{"compound": "Sr2Pd2Cu", "space_group": "C2/c", "method": "r2SCAN", "Re(ε) at 633 nm": -2.1, "imaginary relative permittivity (2nk) at 633 nm": 12}